Computed values

HfZrO4 (space group Pc), tungsten–hydrogen defect pair (W(Hf)–H(i)), polar orthorhombic phase, Hf/Zr in alternating (001) planes, q = -1, S = 1, approx. C1 symmetry; r2SCAN on HSE06 geometries; total hydrogen spin population 0.07 electrons; total hafnium spin population 0.03 electrons; total oxygen spin population 0.41 electrons; total tungsten spin population 1.41 electrons; total zirconium spin population 0.07 electrons